First-principles data

When an O vacancy next to 2 substitutional N on 2 neighboring O sites, near the interface of amorphous HfO2 on amorphous In2O3 (6.5 angstroms inside the In2O3 (amorphous) from interface 1) is calculated with HISS (remark: one site in one model; a lower structure may be missing; involves a charge at which two N have bonded as N2 or its anion; the defect moves or rebonds away from this site; includes a wider rearrangement of the stack; not checked against measurements), the passivation energy E_pass with N2 and O2 molecules as atom reservoirs, negative for exothermic, at mid-gap EF of amorphous In2O3 is -0.19 eV.